corundum (Al₂O₃), N_O–Vac_O pair, charge +1, atom: Al with 4 O at 1.78 to 2.00 Å and 1 N at 1.87 Å, 1.9 Å from the defect by r²SCAN ΔSCF (remark: such values missed their lab check, which had only other elements) -> ΔBE(Al 2p) vs. defect-free bulk -0.16 eV, initial-state contribution to the Al 2p core-level shift relative to the perfect crystal -0.08 eV, screening contribution to the Al 2p binding-energy shift with respect to the pristine crystal -0.08 eV
*CNH₂ → *CNH + *H on the Al/Ni-terminated NiAl(110) facet by harmonic transition-state theory on RPBE//rev-vdW-DF2 -> log10(kf/s⁻¹) at 200 °C -3.0, log10(kf/s⁻¹) at 300 °C -0.3, log10(kf/s⁻¹) at 400 °C 1.6, log10 of the reverse reaction rate per site in s⁻¹ at unit coverages and 300 °C 0.9
gaseous Mo(NH3)⁺, sextet, cation of: amminemolybdenum by ωB97X-D3(BJ) -> zero-point energy 1.047 eV, lowest harmonic vibrational frequency 372 cm⁻¹, highest harmonic frequency ω_max 3560 cm⁻¹
ZnSe (F-43m, cubic), Al_Zn at the (111) CTB, rotation twin, q = +1 by r2SCAN -> Q_Bader(Al), site nearest the fault plane 2.24 e, dNN(Al), site closest to fault plane 2.417 angstrom, Bader charge on Al in the bulk-like region far from the fault 2.24 e, nearest-neighbor distance of Al far from the fault 2.415 angstrom
the reaction CH2NH2* → CHNH2* + H* on Al-terminated θ-CuAl2(001) by RPBE//rev-vdW-DF2 -> Ea from the adsorbed reactant 1.60 eV
F-terminated Si(111) with one F per top-layer Si atom, etch step (*Si)3SiF + H2O(g) + H2O(g) → (*Si)3Si(OH) + HF(g) + H2O(g) (H2O replacing F, with a second H2O as the proton's relay), 1.15 nm² surface cell by rev-vdW-DF2//r²SCAN+rVV10 (remark: not checked against measurements) -> coadsorption energy of the two molecules before reaction (negative = bound) -0.74 eV, reaction energy at infinite separation of both reactants and products 0.25 eV, reaction energy from the separated reactants to the adsorbed products, before desorption -0.54 eV, combined desorption energy of the two gas-phase products 0.80 eV
reaction H₂O* + Cl* → HCl* + OH* on Si-terminated Mo₃Si(110) by RPBE//rev-vdW-DF2 -> barrier height from the separately adsorbed reactants 0.61 eV
β-Si₃N₄(0001) with 6.0 OH/nm² and 6.0 NH/nm², reaction O-H* + butanal → O-(butanal·H)*, A = 1.50 nm², P = 10 Pa by transition-state theory on rev-vdW-DF2//r²SCAN+rVV10 (remark: this method missed its lab check on sticking probabilities; an unconfirmed saddle; the product can fall back, so it assumes a further step that takes 1 s; the slab has a lower form; with estimated vibrations) -> log10 of the net turnover frequency in s⁻¹ at 150 °C, neglecting competing reactions -7.2, log10 of the net turnover frequency in s⁻¹ at 250 °C, neglecting competing reactions -8.6, log10 of the net turnover frequency in s⁻¹ at 350 °C, neglecting competing reactions -9.6, log10 of the net turnover frequency in s⁻¹ at 450 °C, neglecting competing reactions -10.3
In_6 cluster on an h-BN monolayer, lowest-energy non-flat-lying structure by r²SCAN+rVV10 -> shortest In-In distance in the cluster 2.87 angstrom, shortest distance to a surface N atom 3.56 angstrom, overall charge state of the cluster from Bader charge analysis 0.10 e, net spin magnetisation of the cluster by Hirshfeld partitioning 2.0 Bohr magnetons, metal–support adhesion energy of the whole cluster, with the free cluster held in its adsorbed shape (positive if bound) 0.67 eV
amorphous InGaZnO4 of low density (4.75 g/cm³), O atom (neighbours Ga at 1.84 Å (which has 3 O), Zn at 1.84 Å (3 O), In at 2.07 Å (5 O); 2.57 Å from the defect) at an O vacancy holding one H (charge +1; as H on metal; the missing O was bonded to 1 Ga and 3 Zn; nearest metals Ga at 1.7 Å, Zn at 2.0 Å, Zn at 2.3 Å, Zn at 2.6 Å and Ga at 3.8 Å) by LAK on r²SCAN geometries (remark: such values missed their lab check; a learned potential made the glass) -> electric quadrupole coupling constant C_Q of the O-17 nucleus 3.77 MHz, quadrupole asymmetry parameter η 0.35
gas-phase ligand-exchange reaction HfCl₄ + Si₂H₆ → HfHCl₃ + SiH₃SiH₂Cl by transition-state theory with Eckart tunneling on ωB97M-V//ωB97X-D3(BJ) (remark: not checked against measurements) -> log₁₀[k∞(100 °C)/(cm³ molec⁻¹ s⁻¹)] -30.3, log₁₀[k∞(200 °C)/(cm³ molec⁻¹ s⁻¹)] -27.0, log₁₀[k∞(300 °C)/(cm³ molec⁻¹ s⁻¹)] -24.7, log₁₀[k∞(400 °C)/(cm³ molec⁻¹ s⁻¹)] -23.2
gas-phase dissociation IrCp(CO)(PH3) → Ir(CO)(PH3) + Cp by r²SCAN-D4//ωB97X-D3(BJ) (remark: not checked against measurements) -> BDE(0 K) 3.83 eV
asymmetric 33.6° grain boundary (-2 -13 5)/(-3 -3 2) (Σ33) in fcc Al by r2SCAN -> ΔV/A 0.57 angstrom, min. Al-Al interatomic distance, d_min 2.58 angstrom
gaseous HOBr, name: hypobromous acid by binary-encounter-Bethe (BEB) theory on Hartree-Fock orbitals with an ωB97M-V threshold (remark: not checked against measurements) -> total EI cross section (100 eV) 5.49 Å², total EI cross section (200 eV) 4.38 Å², total EI cross section (500 eV) 2.58 Å², total EI cross section (1000 eV) 1.57 Å²
bare platinum(111), reaction MoO2Br2 → MoO2Br* + Br*, A = 1.07 nm², P = 10 Pa by transition-state theory on optB88-vdW//r²SCAN+rVV10 (remark: r2SCAN+rVV10 missed its lab check on sticking probabilities; its electronic state is in doubt; the adsorbed molecule has a nearly broken bond; the product can fall back, so it assumes a further step that takes 1 s) -> log10 of the net turnover frequency in s⁻¹ at 150 °C, neglecting competing reactions 3.1, log10 of the net turnover frequency in s⁻¹ at 250 °C, neglecting competing reactions 2.8, log10 of the net turnover frequency in s⁻¹ at 350 °C, neglecting competing reactions 0.9, log10 of the net turnover frequency in s⁻¹ at 450 °C, neglecting competing reactions -1.0
m-HfO₂, O vacancy, fourfold-coordinated O site, neutral, directionally averaged by r²SCAN + T-matrix and Boltzmann transport (remark: this method missed its lab check; the host's anharmonic force constants fit less well than usual; a lower structure may have been missed; this charge state may not be the stable one) -> critical defect concentration for a 10% drop in κL at 300 K 1.9e+20 per cm³